Computed values

MACE-MPA-0 (machine-learned potential) run on CaF2-type CoSi2, neutral silicon-on-cobalt antisite, supercell of 24 atoms, under silicon-rich conditions finished: energy of formation = 1.46 eV
PET-OMat-S (machine-learned potential) run on Cd2Zn3SeTe4 (space group Cm, monoclinic), neutral vacancy on the tellurium sublattice (site 4 of 4), 30-site supercell, all Δμ = 0 relative to the elemental phases finished: energy of formation = 2.84 eV
DFT (LDA) run on SnGeO2 (space group P4/nmm, tetragonal), neutral germanium-on-tin antisite, 32-site supercell, all Δμ = 0 relative to the elemental phases finished: energy of formation = 0.22 eV
DFT-r2SCAN run on C15 HfZn2, neutral vacancy on the zinc sublattice, supercell of 24 atoms, under zinc-rich conditions finished: energy of formation = 1.93 eV
TPSS run on Li2ZrF6 (space group P-31m), neutral Cu interstitial, 27-atom cell, from the pure elements (remark: doubtful: it includes the strain energy of another functional's geometry) finished: energy of formation = 5.22 eV
MACE-MPA-0 (machine-learned potential) run on TiO2 (space group C2221, orthorhombic), neutral vacancy on the titanium sublattice, supercell of 36 atoms, under oxygen-rich conditions finished: energy of formation = 3.94 eV
rSCAN run on D019 Mg3Sn, neutral magnesium self-interstitial, supercell of 24 atoms, under tin-rich conditions (remark: doubtful: it includes the strain energy of another functional's geometry) finished: energy of formation = 1.81 eV
DFT-PBEsol run on Fe2CoNi (space group P4/mmm, tetragonal), neutral nickel-on-cobalt antisite, 32-site supercell, all Δμ = 0 relative to the elemental phases finished: energy of formation = 0.25 eV
SevenNet-l3i5 (machine-learned potential) run on YNbO4 (space group P21, monoclinic), neutral vacancy on the oxygen sublattice (site 1 of 4), 24-site supercell, all Δμ = 0 relative to the elemental phases finished: energy of formation = 4.66 eV
optB88-vdW run on In2AlAs3 (space group I-4m2, tetragonal), neutral aluminum self-interstitial, 30-site supercell, all Δμ = 0 relative to the elemental phases (remark: doubtful: it includes the strain energy of another functional's geometry) finished: energy of formation = 3.26 eV
DFT-r2SCAN run on Pb2CdSn3Te6 (space group P4/mmm, tetragonal), neutral cadmium-on-tellurium antisite (next to 1 Cd, 1 Pb and 4 Sn), 24-site supercell, all Δμ = 0 relative to the elemental phases (remark: doubtful: it includes the strain energy of another functional's geometry) finished: energy of formation = 1.48 eV
DFT-PBE run on HfSiO4 (space group Cmmm), neutral Si vacancy, 24-atom cell, from the pure elements finished: energy of formation = 11.64 eV